Computed values

the reaction Me-amd* + O* → CH3NC(CH3)NCH2* + OH* on Ru(10-15) (Me-amd: N,N'-dimethylacetamidinate) was studied in rev-vdW-DF2, where its length of the breaking C-H bond in the transition state equals 1.51 Å, its H-O bond length in the transition state (forming bond) equals 1.15 Å, its ν_imag of the transition state (magnitude, slab frozen) equals 1040 cm⁻¹, its net Bader charge of the adsorbate at the transition state equals -1.12 e and its ZPE correction to the forward barrier equals -0.17 eV.

Within rev-vdW-DF2, the elementary step CH3C(O)NCH* + * → CH3C(O)NC* + H* on Rh(111) (remark: the saddle has no imaginary mode on a rigid slab) is found to have a length of the breaking C-H bond in the transition state of 1.35 Å, a net Bader charge of the adsorbate at the transition state of -0.50 e and a ZPE correction to the forward barrier of -0.13 eV.

Within rev-vdW-DF2, the reaction tmm* → CH2C(CH)CH2* + H* on Mo(111) (tmm: trimethylenemethane) is found to have a length of the breaking C-H bond in the transition state of 1.82 Å, a ν_imag of the transition state (magnitude, slab frozen) of 614 cm⁻¹, a net Bader charge of the adsorbate at the transition state of -1.37 e and a ZPE correction to the forward barrier of -0.16 eV.